Calculated properties

crystal & space group & case & theory & result \\
\hline
Cu$_{4}$PbBaO$_{4}$ & #119 & - & MS2 & average electron effective mass 0.95 m₀ \\
AlZr$_{6}$SiC$_{4}$ & #187 & on the lattice of Ti6AlSiC4 & PBE & DOS near E$_{F}$ (about ±0.4 eV) 0.339 states/eV per atom \\
TiTa$_{5}$C$_{6}$ & #12 & -3% biaxial strain in the (001) plane & r2SCAN & unit cell dimension a 15.84 Å; cell parameter along the b axis 3.055 Å; cell parameter along the c axis 5.527 Å; D$_{calc}$ 13.42 g/cm3; avg. NN distance r$_{NN}$ 2.182 Å; distance from titanium to the closest atom in its first coordination shell 2.174 Å \\
CuAlTe2 & P3m1 & -2% biaxial strain in the (0001) plane & PBE & wavenumber of the lowest-lying optical phonon at the Brillouin zone centre (negative if imaginary) 34.85 cm^-1 \\